Q: What does HSE06@PBE give for a (11-20) film of ordered In0.5Ga0.5Sb (around 9 angstroms thick, outermost antimony swapped out for phosphorus)?
A: The valence band maximum below the vacuum level is 5.24 eV.

Q: What does GGA-PBEsol give for GeSSe [Cc, no. 9]?
A: The Voigt–Reuss–Hill shear modulus is 12.67 GPa and the E_VRH is 31.25 GPa.

Task: estimate the r²SCAN result for ThPdSn(110) [F-43m, no. 216] (14.2 Å thick layer).
Answer: E_surf 1.43 J/m²

Task: estimate the SevenNet-0 (machine-learned potential) result for a sheet of GeSb2Te4 [R3m, no. 160] (1L nanosheet) (remark: doubtful: it includes the strain energy of another functional's geometry).
Answer: formation energy from the elements -0.14 eV atom⁻¹

Task: estimate the GGA-PBE result for a neutral Sn vacancy in a sheet of SnSe2 (+0.5% in-plane biaxial strain, 36-atom supercell).
Answer: geometric thickness (center to center of the outermost atoms) 4.235 Å, average outward relaxation of the first-neighbor shell around the defect -0.258 Å and largest displacement of a host atom 0.762 Å

Task: estimate the PBE+D3(BJ) result for a neutral Mg vacancy (site 3 of 4) in ordered MgS0.25Te0.75 [P3m1, no. 156] (32-atom supercell).
Answer: computed largest gap near EF 1.705 eV and computed ε(lowest unoccupied) − ε(highest occupied) 0.000 eV

Task: estimate the PET-OMat-S (machine-learned potential) result for Ni2MnFe [P4/mmm, no. 123].
Answer: lowest optical phonon frequency at Γ (imaginary shown as negative) 147.9 cm-1

Task: estimate the PBE+D3(BJ) result for a sheet of WSSe [Pm, no. 6] (1L nanosheet).
Answer: mean nearest-neighbour distance 2.455 Å, geometric thickness (center to center of the outermost atoms) 3.261 Å and unit cell dimension a 3.221 Å

Task: estimate the MS2 result for a sheet of B2CTe [P3m1] (2 layers).
Answer: density of states N(E) averaged over approximately EF ± 0.2 eV 0.260 states/eV per atom

Q: What does WC give for V substituting for Zr in ZrO2 [P42/nmc] (1 in 8) (remark: doubtful: it includes the strain energy of another functional's geometry)?
A: The substitutional energy is 3.95 eV.

Measurements on Si3N4 (amorphous) find a band gap of 5.0 eV (approximate value).
Q: What does HSE give for beta-Si3N4 [P6_3/m, no. 176]?
A: The computed largest gap near EF is 5.761 eV and the computed ε(lowest unoccupied) − ε(highest occupied) is 5.761 eV.

Q: What does AM05 give for ordered SrSe0.5S0.5 [P4/mmm, no. 123]?
A: The formation energy referenced to the Fm-3m phases of SrS and SrSe is 13.98 meV per atom.